Computed values

Crystal & Symmetry & System & Method & Remark & Result \\
\hline
α-quartz SiO2(0001) with 9.7 geminal silanols per nm² & - & ordered monolayer of the silanetriol C10H7F17O3Si (O-H* + R-Si(OH)3 → O-Si(OH)2R* + H2O, R = 1H,1H,2H,2H-perfluorodecyl) & BEEF-vdW on rev-vdW-DF2 geometries & not checked against measurements; the silanes aren't cross-linked; a small difference, which magnifies errors & reaction energy per added molecule (on going from 2.44 to 3.25 per nm², negative if favourable) -0.2 eV \\
non-crystalline InGaZnO4 & - & Ga atom (neighbours O at 1.84, 1.85 and 1.87 Å; H at 1.69 Å; nearest metal Ga at 2.97 Å; 1.69 Å from the defect) at interstitial H (charge -1; as H on metal; nearest metals Ga at 1.7 Å, Zn at 1.7 Å, Ga at 3.0 Å, In at 3.3 Å and Ga at 3.4 Å) & r2SCAN meta-GGA & such values missed their lab check; a learned potential made the glass; the structure isn't a minimum in HSE06; usually not the lowest form at this charge & quadrupole coupling C_Q of ⁷¹Ga 11.4 MHz; field-gradient asymmetry η 0.31 \\
ZnF2(110) & - & reaction ZnCl* + F* + HCl(g) → ZnCl2* + HF(g) at a top Zn atom (originally bonded to 5 F), 1.65 nm² cell & r²SCAN+rVV10 & not checked against measurements; a state may be metastable & reaction energy of the ligand's uptake -0.30 eV \\
diamond cubic Si & Fd-3m & Au on Si's site next to N on Si's site, charge +1, spin 1/2, about C1 symmetry, nucleus: Si with 4 Si at 2.32 to 2.36 Å, 6.09 Å from the atom with the most spin & HSE06 hybrid DFT & the isotropic part lacks core polarization & principal ²⁹Si hyperfine value (smallest in size) -5.21 MHz; principal ²⁹Si hyperfine value (middle in size) -6.43 MHz; principal ²⁹Si hyperfine value (largest in size) -20.4 MHz \\
a free-standing (101) film of 5 cation layers cut from tetragonal (P42/nmc) HfO2 & - & indexed on a 3.6 × 3.6 × 5.2 Å cell, with 1 × (O replaced by 2 F) on each face per 45 Å² cell & PBEsol on r²SCAN+rVV10 geometries & not checked against measurements & energy of the crystal that it was cut from relative to the bulk monoclinic (P21/c) phase 134.8 meV per cation \\
the reaction Ru(CH2CHCHCH2)(PhEt)* → Ru(cyclo[C(CH2CH2)CHCHCHCHCH])(CH2CHCHCH2)* + H* on Ru(10-15) & - & PhEt: ethylbenzene & r²SCAN+rVV10//rev-vdW-DF2 & this method puts whole depositions too far uphill; a bond is so stretched that an adsorbate may be little more than its pieces & reaction energy (each species adsorbed separately) -1.59 eV \\
Mo (110), bare & - & reaction SiH3(NiPr2) → SiH2(NiPr2)* + H* (SiH3(NiPr2) = (diisopropylamino)silane), 1.12 nm² cell & rev-vdW-DF2//r²SCAN+rVV10 & not checked against measurements & reaction energy (from the separated reactants to the adsorbed products) -3.33 eV \\
Cu (111), bare & - & reaction RuO4 → RuO3* + O* at a full inhibitor layer of 1,2,4-triazole (bound by triazole → C2H2N3* + ½ H2; 5.4 per nm²), less one molecule per cell,, 1.48 nm² cell, gas at 10 Pa & transition-state theory on rev-vdW-DF2//r²SCAN+rVV10 & not checked against measurements; an unconfirmed saddle; the inhibitors move aside, over an unknown barrier; the product can fall back, so it assumes a further step that takes 1 s; with estimated vibrations & log10 of the net rate per site in s⁻¹, ignoring competing reactions (150 °C) -8.8; log10 of the net rate per site in s⁻¹, ignoring competing reactions (250 °C) -7.0; log10 of the net rate per site in s⁻¹, ignoring competing reactions (350 °C) -5.7 \\
alpha-SnO & P4/nmm & interstitial Au & DD-RSH-CAM & a lower state may be missing; a further charge may be stable; this method missed its lab check & highest stable charge 1 e; lowest stable charge 0.00 e \\
bare TiN(100) & - & MoCl5 adsorbed on a full inhibitor layer of acetic acid (bound by AcOH → C2H3O2* + ½ H2; 5.6 per nm²), less one molecule per cell,, 1.78 nm² cell & transition-state theory on r²SCAN+rVV10 & not checked against measurements; with estimated vibrations & Arrhenius activation energy of molecular desorption (400 °C) 3.66 eV; log10 of the prefactor of molecular desorption in s⁻¹ (400 °C) 19.3; log10 of the rate constant of molecular desorption in s⁻¹ (250 °C) -16.1; log10 of the rate constant of molecular desorption in s⁻¹ (400 °C) -8.2; log10 of the rate constant of molecular desorption in s⁻¹ (550 °C) -3.2 \\